crystal & space group & system & theory & net atomic charge of Cd from Bader analysis, defect charge state 0 [e] & net atomic charge of Cd from Bader analysis, defect charge state -1 [e] & net atomic charge of Cd from Bader analysis, defect charge state -2 [e] \\
\hline
α-germanium(II) selenide & Pnma & cadmium-on-germanium substitution & r2SCAN+rVV10 & 0.81 & 0.62 & 0.47 \\